DFT results

RPBE on rescaled r2SCAN geometries predicts that an isolated [100] nanowire with a diameter of 0.46 nm, made of scandium trialuminide (Al₃Sc) in Pm-3m, No. 221 (4 atoms per unit cell, composition Al₃Sc, T = 300 K, transport along the wire axis) (remark: not checked against measurements) has a ballistic conductance G with a rigid -0.2 eV shift of the Fermi level of 2.08 G₀, a ballistic conductance G with a rigid -0.1 eV shift of the Fermi level of 2.02 G₀, a ballistic conductance G with a rigid +0.1 eV shift of the Fermi level of 2.11 G₀ and a ballistic conductance G with a rigid +0.2 eV shift of the Fermi level of 1.23 G₀.
RPBE predicts that chlorine on the silicon site in diplatinum silicide (Pt₂Si) in I4/mmm, No. 139 (remark: not checked against measurements) has an E_f − E_f,min for Cl sites, Pt-rich limit bounded by zero native defect formation energy of 0.00 eV, an E_f − E_f,min for Cl sites, Si-rich limit bounded by zero native defect formation energy of 3.32 eV and a defect formation energy relative to the lowest-energy Cl site, with chemical potentials halfway between their extremes of 1.24 eV.
DFT (r2SCAN) gives an O vacancy near the interface of Al2O3 on Ge(001) (1.4 Å into the amorphous Al2O3 from interface 1, the upper (001) face of Ge against Al2O3, at a site bonded to 1 Al + 1 Ge, Fermi level at the VBM of Ge, against O2 molecules) (remark: one site in one model; includes a wider rearrangement of the stack; not checked against measurements) a defect formation energy in charge state 0 of 2.55 eV.
DFT (r2SCAN) predicts that Be-doped polar orthorhombic HfO₂ (Pca2₁) with Be on 3.12% of cation sites and charge-compensating vacancies on 1.56% of O sites (unstressed, one Hf₃₁BeO₆₃ SQS, uniform polarization inversion, SA-type oxygen displacement across the cation planes, Pbcm structure on the path) (remark: the same calculation in r2SCAN+rVV10 missed its lab check; real films switch at far lower fields) has an ideal coercive field from the steepest point of the switching energy profile, forward of 25.7 MV/cm and an intrinsic Ec from the steepest slope of the path (backward) of 18.3 MV/cm.
PBEsol ΔSCF on r2SCAN+rVV10 geometries gives a C atom (in C2F3O2; bonded to 3 F and C) of the adsorbed product of the step OH* + CF3COOH → O2CCF3* + H2O on (-111)-oriented monoclinic HfO₂ after surface hydroxylation (2.3 × 10¹⁴ terminal and 2.3 × 10¹⁴ bridging OH groups/cm²) (0.76 nm⁻² coverage) (remark: its lab check passed, but had no case like this; the product may have lower forms) a C 1s core-electron binding energy (CEBE) from the adsorbate-free substrate's vacuum level on a scale anchored to one measured line of 297.37 eV.
r2SCAN+rVV10//rev-vdW-DF2 gives the (110) intermetallic CuAl surface in C2/m, No. 12 (outer planes as cut: Cu/Al/Cu/Al at depths of 0.0/0.2/0.6/1.0 Å, axes: 12.1 × 4.1 × 6.9 Å) (remark: not checked against measurements) a work function of 4.63 eV.
optB88-vdW//rev-vdW-DF2 predicts that Ta(CH3C(CH2)CH3)(CH3)3Cl adsorbed on Al-terminated Al3Ta(110) (remark: the same calculation in rev-vdW-DF2 missed its lab check) has an energy of formation from Ta(s), CH₄(g), HCl(g) and H₂(g) of 3.79 eV.
DFT (LDA) predicts that Ruddlesden-Popper Sr3Ti2O7 with 4 Ca for Sr in 2 formula units (lowest arrangement found, stress-free, space group Cmc21, the ideal Ruddlesden-Popper cell's axes a ≤ b) (remark: not checked against measurements; the cell is polar, so this may be a frozen ferroelectric's response; includes local shifts around the defects) has an ionic polarization P_ion (nominal charges) of 14.3 μC cm⁻².
LAK predicts that intermetallic Zr₃Cu₂Zn in Fd-3m, No. 227 (after r2SCAN structural relaxation) has a ⟨vF⟩ of 2.00 ×10⁵ m/s.
DFT (r2SCAN) gives copper impurity at the (10-13)[1-210] symmetric tilt boundary in hexagonal close-packed ruthenium (1 solute atom per 0.67 nm²) (remark: only its sign was checked against measurements; the host has moments that may be an artifact) a Rice-Wang ΔW_sep per solute, no solute migration to a better surface site after cleavage (< 0 embrittling) of -0.58 eV and a ΔW_sep (solute at its as-cleaved surface site) of -0.14 J/m².
transition-state theory on rev-vdW-DF2//r2SCAN+rVV10 gives the reaction O-H* + LaCp3 → O-La(C5H5)2* + CpH (LaCp3 = tris(cyclopentadienyl)lanthanum) on amorphous SiO2 with 4.1 OH per nm² (1.45 nm² cell, gas at 10 Pa) (remark: not checked against measurements; one patch of a glass that a learned potential made; the slab has a lower form) an Arrhenius activation energy for desorption of the gaseous product at 250 °C of 0.45 eV and a base-10 logarithm of the product desorption rate constant in s⁻¹ at 250 °C of 12.3.
DFT (r2SCAN) gives the coincidence interface of Cu(111) with Si-terminated 3C-SiC(111) (coincidence-site match of 13:9 surface cells, θ = 13.9°, SiC strain -1.4%, -1.4%) (remark: an idealized interface) a lowest formation energy of an interfacial Cu vacancy (against bulk Cu) of 1.01 eV and a lowest formation energy of an interfacial Cu interstitial (against bulk Cu) of 2.18 eV.